DFT results

Q: What does r2SCAN+rVV10 give for RuCp2 adsorbed on bare RuAl(110) (coverage 1.00 per nm², intact) (remark: partly dissociated, with a bond stretched by over 18%; at best metastable, as a reacted form is lower in r2SCAN+rVV10)?
A: The largest change in C–H bond distance upon adsorption is 0.029 Å.